DFT results

Within HSE06, Cs3CoBr5 in No. 140 is found to have a computed band-gap energy of 4.05 eV.